formula & symmetry & case & method & remark & result \\
\hline
scheelite-type SrMoO$_4$ & I4$_1$/a, tetragonal & +2% axial strain in the [001] direction & GGA-PBE & - & energy relative to the unstrained cell 1.120 meV/atom; uniaxial stress, positive in tension 1.392 GPa \\
zinc-blende BP & - & +2.4% biaxial strain parallel to (110) & GGA-PBEsol & - & energy relative to the unstrained cell 17.29 meV/atom; mean in-plane stress, positive in tension 9.731 GPa \\
InGaO$_3$ & R32, rhombohedral & -2% biaxial strain parallel to (0001) & GGA-PBEsol & - & energy relative to the unstrained cell 11.17 meV/atom; mean in-plane stress, positive in tension -7.837 GPa \\
Ti$_2$N$_2$ClBr & Pmm2, orthorhombic & -1.5% biaxial strain parallel to (001) & PBE+D3(BJ) & - & energy relative to the unstrained cell 6.155 meV/atom; mean in-plane stress, positive in tension -3.771 GPa \\
wurtzite CdSe & P63mc & +0.8% biaxial strain in the (0001) plane & PET-MAD-S 1.6 (machine-learned potential) & - & energy relative to the unstrained cell 0.892 meV/atom; mean in-plane stress, positive in tension 0.617 GPa \\
NaLaTi$_2$O$_6$ & I$\bar{4}$2m, tetragonal & -2.25% axial strain in the [001] direction & GGA-PBE & - & energy relative to the unstrained cell 5.138 meV/atom; uniaxial stress, positive in tension -6.437 GPa \\
Mo5RuAl2 & P-4m2 & +1.6% biaxial strain in the (110) plane & GGA-PBEsol & - & energy relative to the unstrained cell 9.667 meV/atom; mean in-plane stress, positive in tension 6.600 GPa \\
VReIr$_6$ & P$\bar{6}$m2, hexagonal & +1.5% biaxial (10$\bar{1}$0) strain at constant perpendicular cell length & PET-OMat-S (machine-learned potential) & - & energy relative to the unstrained cell 16.36 meV/atom; mean in-plane stress, positive in tension 11.31 GPa \\
L12 Ni$_3$Si & - & +2% biaxial strain parallel to (001) & GFN1-xTB (tight binding) & - & energy relative to the unstrained cell 2.880 meV/atom; mean in-plane stress, positive in tension 1.110 GPa \\
MgCoO$_2$ & Cm, monoclinic & +1% biaxial (100) strain at constant perpendicular cell length & rigid-ion Morse (force field) & - & energy relative to the unstrained cell 1.812 meV/atom; mean in-plane stress, positive in tension 2.366 GPa \\
Ag$_2$NiSn & P4/nmm, tetragonal & +3% biaxial (110) strain at constant perpendicular cell length & PET-MAD-S 1.6 (machine-learned potential) & - & energy relative to the unstrained cell 16.12 meV/atom; mean in-plane stress, positive in tension 4.757 GPa \\
FeNi$_2$Ge & P4/mmm, tetragonal & -2% biaxial strain parallel to (001) & SevenNet-0 (machine-learned potential) & not the ground state & energy relative to the unstrained cell 4.261 meV/atom; mean in-plane stress, positive in tension -2.914 GPa \\